Simulation summary

CH2OH adsorbate on Ru(0001) precovered with ethylcyclopentadienyl at an areal density of 1.3 nm⁻², 1.59 nm² of surface per periodic cell by RPBE//rev-vdW-DF2 (remark: the same calculation in rev-vdW-DF2 missed its lab check on clean surfaces) → formation energy E_f with respect to gaseous CH4, H2O and H2 1.91 eV
Co(CH3CH(CH3)NC(CH3)NC(CH3)CH3)(iPr-amd) adsorbed on Co/Si-terminated CoSi(100), iPr-amd: N,N'-diisopropylacetamidinate by r²SCAN+rVV10//rev-vdW-DF2 (remark: the same calculation in rev-vdW-DF2 missed its lab check; some starts fell apart, so it may be short-lived; the slab's lower magnetic state isn't used) → ΔE_form (ref. Co(s), CH4(g), NH3(g), H2(g)) 13.31 eV
Ta(CH3)2Cl on N-terminated ε-TaN(10-11) by RPBE//rev-vdW-DF2 (remark: the same calculation in rev-vdW-DF2 missed its lab check) → ΔE_form (ref. Ta(s), CH4(g), HCl(g), H2(g)) -0.44 eV
Al(acac)Cl adsorbed on Al/Ni-terminated NiAl(110), acac: acetylacetonate by RPBE//rev-vdW-DF2 (remark: the same calculation in rev-vdW-DF2 missed its lab check) → E_f [Al(s)/CH4(g)/H2O(g)/HCl(g)/H2(g) references] 3.15 eV